According to r2SCAN molecular dynamics, the recoil ejection of SiF from the surface of Si0.5Ge0.5(100)-(2×1):H, one H per dimer atom, with an F areal density of 0.8 nm⁻² replacing H (8.598 eV outward normal kick, whole SiF moiety, anchored by 2 Si-Si and 1 Si-Ge back-bonds, Si 1.57 Å below the highest atom, 1.22 nm² cell, 0 K, 1 trajectory) has a pull-back force on SiF at 97.3 fs of 0.62 eV/Å, a pull-back force on SiF at 119.8 fs of 0.36 eV/Å and a pull-back force on SiF at 143.8 fs of 0.25 eV/Å. At the r2SCAN molecular dynamics level, the recoil ejection of SiF from the surface of H-passivated Si(110) (one H per top-layer Si) after substitution of F for H at 0.8 nm⁻² (recoil: 10.1 eV to whole SiF, direction: outward normal, Si-Si bonds to surface: 3, depth of group's Si below highest atom: 1.31 Å, cell: 1.25 nm², temperature: 0 K, one trajectory) shows a pull-back force on SiF at 8.34 fs of 3.21 eV/Å, a pull-back force on SiF at 17.1 fs of 4.12 eV/Å, a pull-back force on SiF at 27.6 fs of 4.07 eV/Å, a pull-back force on SiF at 39.6 fs of 2.71 eV/Å, a pull-back force on SiF at 53.1 fs of 1.95 eV/Å and a pull-back force on SiF at 71.1 fs of 1.14 eV/Å.